Computed values

Ru(0001) (clean surface), reaction Ru(EtCp)(dmpd) → C14H19Ru* + H* (by C-H scission; Ru(EtCp)(dmpd) = (2,4-dimethylpentadienyl)(ethylcyclopentadienyl)ruthenium) at a full inhibitor layer of 3-hexyne (bound by hexyne → C6H9* + ½ H2; 3.2 per nm²), slab cell with a surface area of 1.57 nm²
functional: r2SCAN+rVV10
QTAIM charge of the reacting Ru atom at the transition state: 0.10 e
QTAIM charge of the reacting C atom at the transition state: -0.16 e
QTAIM charge of the reacting H atom at the transition state: -0.10 e